First-principles data

MS-B86bl predicts that tetragonal Rh2Pd2SbAs (P4mm) (uniaxial strain ∥ [110]: +2%, transverse dimensions constant) has a density of states within about 0.2 eV of the Fermi level of 0.162 states/eV per atom.
DFT (PBEsol) predicts that tetragonal Cu2SrSnSe4 (I-42m) (4 GPa) has a volume of 22.1 Å³ per atom.
vdW-DF2 predicts that rock-salt columbium carbide (Fm-3m) (under +3.38% shear between [110] and [001]) (remark: doubtful: the differences between the cells may be largely numerical noise or rounding) has a density of states within about 0.2 eV of the Fermi level of 0.410 states/eV per atom and a mean Fermi velocity of 7.284 10⁵ m/s.
r2SCAN meta-GGA predicts that Sr3Fe2O4I2 (I4/mmm) has a density of states within about 0.4 eV of the Fermi level of 0.238 states/eV per atom, a spin polarisation near the Fermi level of -73.03 %, a shear modulus (Hill average) of 21.67 GPa, a Young's modulus (Hill average) of 53.52 GPa, an elastic constant C11 of 121.4 GPa and an elastic constant C12 of 65.29 GPa.
r2SCAN meta-GGA gives Au6In (R-3) a lattice constant a of 12.21 Å, a lattice constant c of 2.972 Å, a density of 16.84 g/cm³ and a mean distance to the nearest neighbour of 2.823 Å.
HSE06 hybrid DFT gives cubic Rb2LiInH6 (Fm-3m) a lowest optical phonon at the zone centre (negative if imaginary) of 97.42 cm⁻¹.
r2SCAN meta-GGA gives tetragonal TaAgCu (P4/nmm) (-1% strain applied along the [100] axis) a volume of 15.7 Å³ per atom.
r2SCAN meta-GGA gives hexagonal AlAuB4 (P6/mmm) (12 GPa) a density of states within about 0.2 eV of the Fermi level of 0.121 states/eV per atom.
r2SCAN meta-GGA predicts that orthorhombic LaSO (Cmce) ((010) in-plane biaxial strain of -3.6%) has a longest distance from S to its first shell of neighbours of 2.078 Å and a strain normal to the (010) plane of 2.779 %.
r2SCAN meta-GGA gives WAs (Pnma) a volume of 16.4 Å³ per atom.
HSE06 hybrid DFT gives tetragonal Ba2MgS2Br2 (I4/mmm) ((001) in-plane biaxial strain of +2.4%) a lattice constant a of 5.081 Å, a lattice constant c of 16.41 Å, a density of 4.098 g/cm³, a mean distance to the nearest neighbour of 2.844 Å, a shortest distance from Mg to its first shell of neighbours of 2.541 Å and a longest distance from Mg to its first shell of neighbours of 2.541 Å.
DFT-LDA gives body-centered cubic elemental sodium a bulk modulus of 10 GPa. In experiments on Na (Im-3m), the bulk modulus is 6.4 GPa (298 K, isothermal).
r2SCAN+rVV10 predicts that Mo3Ru3AgAl (Pmm2) (+1.5% shear strain between [010] and [001]) has a calculated band gap of 0.00 eV.
MACE-MPA-0 (machine-learned potential) gives Mo3Rh (Pm-3n) (-0.75% biaxial strain in the (110) plane) a volume of 15.3 Å³ per atom.
r2SCAN meta-GGA gives monoclinic Ti4Mo3 (C2/m) an energy of formation of -0.11 eV per atom.
r2SCAN meta-GGA gives trigonal In3BN2P2 (P3m1) a volume of 17.1 Å³ per atom.
DFT (PBEsol) gives orthorhombic WCo6Al5 (Cmmm) (FM) a density of states within about 0.4 eV of the Fermi level of 0.558 states/eV per atom, a spin polarisation near the Fermi level of 25.95 % and a largest spin moment on one atom of 0.568 μB.
PBEsol+DMFT predicts that tetragonal TaW5Mo4 (P4/mmm) has a largest lasting moment of a d shell in the paramagnet of 0.000 μB, a largest instantaneous moment of a d shell of 1.718 μB and a mass enhancement of the quasiparticles of 1.030.
OFR2 gives tetragonal Ca4PS2Cl (I4/mmm) a hole mass (harmonic mean over directions) of 0.600 m_e.
r2SCAN meta-GGA gives orthorhombic C2Cl4N3Sb (Cmcm) (remark: doubtful: it includes the strain energy of another functional's geometry) an energy of formation of -0.05 eV per atom.
SCAN gives tetragonal Al4PBiSb2 (I-42m) a hole mass (harmonic mean over directions) of 0.177 m_e.
TM predicts that rhombohedral CaZn2Ga (R-3m) has a volume of 20.0 Å³ per atom.
DFT (PBEsol) predicts that tetragonal Na2ZnTiTe4 (I-4) has a volume of 34.0 Å³ per atom.
r2SCAN meta-GGA predicts that wurtz-stannite AgCd2GaS4 (-2.4% strain applied along the [001] axis) has a mean electron mass of 0.17 electron masses.